Calculated properties

CuSrBa₃O₅ (No. 59)
functional: DFT (r2SCAN)
maximum local magnetic moment: 0.43 μB
magnetic polarization J: 0.00 T
energy of the lowest non-ferromagnetic order relative to the ferromagnetic state: -58 meV per magnetic atom

NbTe2Cl5 (P-1)
functional: hybrid DFT (HSE06)
calculated minimum direct band gap: 0.32 eV

Ga₁₂PtGd₄ (No. 229)
functional: DFT (r2SCAN)
maximum local magnetic moment: 7.11 μB
magnetic polarization J: 0.00 T
Fermi-level spin polarization magnitude: 0.0 %
energy of the lowest non-ferromagnetic order relative to the ferromagnetic state: -23 meV per magnetic atom

Ba₃Ge₄Se (No. 215)
functional: r2SCAN+rVV10
average volume per atom: 33.5 A^3/atom

Cs₂S₂ (No. 71)
functional: G0W0 with the Bethe-Salpeter equation (from r2SCAN)
lowest G₀W₀-BSE excitation energy at Q = 0: 2.93 eV
calculated binding energy of the exciton associated with the optical gap: 1.20 eV

RhLaO₃ (No. 62), gap: HSE06, wavelength: 589, thickness: 500
functional: r2SCAN with independent particles and HSE06's gap, at long wavelengths
n(0) (IPA): 2.73
independent-particle birefringence Δn in the long-wavelength limit: 0.066

Ni₄BaGe₄ (No. 87)
functional: DFT (r2SCAN)
density ρ: 7.37 g/cm3
energy above the lowest-energy combination of other phases: 83 meV atom⁻¹
cohesive energy: 4.34 eV per atom
density of states at the Fermi level: 0.42 per eV per atom

Ta₂MgS₄ (No. 51)
functional: DFT (r2SCAN)
net magnetization: 0.00 μB/atom

AlCrO₇As (No. 1)
functional: r2SCAN+U
net magnetization: 0.00 μB/atom

Mn3FeO7(OH) (Pm)
functional: DFT (r2SCAN)
B0: 208 GPa

CdK₂SiS₄ (No. 21)
functional: HSEsol
calculated minimum direct band gap: 3.73 eV
density ρ: 3.08 g/cm3
energy above the lowest-energy combination of other phases: 51 meV atom⁻¹

RuSr₂H₄ (No. 139)
functional: r2SCANh
calculated minimum direct band gap: 0.76 eV
density ρ: 4.45 g/cm3

NiSeO4 (Cmcm)
functional: r2SCAN+U
calculated minimum direct band gap: 3.64 eV

CoNiBi₄O₈ (No. 85)
functional: DFT (r2SCAN)
formation energy per atom: -1.22 eV per atom

NiCu₃S₄ (No. 121)
functional: DFT (PBEsol)
average volume per atom: 16.5 A^3/atom

CuCr(SO4)3 (R-3)
functional: DFT (r2SCAN)
formation energy per atom: -1.43 eV per atom

HgCaO₂ (No. 166)
functional: DFT (r2SCAN)
density ρ: 6.57 g/cm3
energy above the lowest-energy combination of other phases: -111 meV atom⁻¹

CoBeF₆ (No. 148)
functional: r2SCAN+U
average volume per atom: 9.3 A^3/atom

Ga₂SeS (No. 186)
functional: DFT (r2SCAN)
formation energy per atom: -0.72 eV per atom

HgBrCl (Pnma)
functional: r2SCAN+D4
average volume per atom: 30.3 A^3/atom

RbTaReO6 (Cm)
functional: r2SCAN+rVV10
average volume per atom: 15.2 A^3/atom

half-Heusler PdYSb (No. 216)
functional: DFT (r2SCAN)
formation energy per atom: -1.24 eV per atom

PtMnSi (No. 62)
functional: DFT (r2SCAN)
B0: 136 GPa

Mn₂MgNaO₄ (No. 2)
functional: r2SCAN+U
formation energy per atom: -2.25 eV per atom